{"compound": "near-interface Hf_Si in SiO2/4H-SiC (polar faces)", "system": "2.5 Å into the amorphous SiO2 from interface 2, the C face, (000-1), of 4H-SiC against SiO2, at a site bonded to 1 C + 3 O", "method": "HSE06", "remark": "one site in one model; one charge is only metastable; includes a wider rearrangement of the stack; its rebonding leaves an atom further out short of a bond; this method missed its lab check", "vertical transition level for charge +2 to +1 above the VBM of 4H-SiC [eV]": 0.45, "lattice relaxation energy following the vertical +2 → +1 transition [eV]": 0.48, "mass-weighted displacement ΔQ between charge states +2 and +1 [amu^½ Å]": 1.9}